* β-YF3, (101) slab: r2SCAN meta-GGA ionization potential (IP) 9.18 eV
* Bi1 K1 Zn1 (space group P-6m2), (11-22) slab: RPBE ionization potential (IP) 3.57 eV
* Dy2 S5 Sn1 (space group Pbam), (100) slab: r2SCAN meta-GGA (remark: 4f levels left out) ionization potential (IP) 6.27 eV
* K1 Na1 Se1 (space group Pnma), (100) slab: r2SCAN+rVV10 ionization potential (IP) 3.03 eV